bare TiN(100) versus amorphous SiO2 with 4.1 OH per nm², initial uptake of TiBr4 with no inhibitor, precursor at 10 Pa
functional: transition-state theory on r2SCAN+rVV10 (no better than guessing on published processes)
remark: this method missed its lab check on sticking probabilities; first steps on ideal surfaces, not a film's selectivity; one patch of a glass that a learned potential made; the reference surface relaxed to a lower form; the slab has a lower form; this approach missed its lab check on selectivity; uptake on SiO2 is rough; uptake on TiN(100) may be too high
log₁₀ of the uptake selectivity ratio, TiN(100) over SiO<sub>2</sub>, at 250 °C: 2.7
log₁₀ of the uptake selectivity ratio, TiN(100) over SiO<sub>2</sub>, at 400 °C: 3.2
log₁₀ of the uptake selectivity ratio, TiN(100) over SiO<sub>2</sub>, at 550 °C: 3.4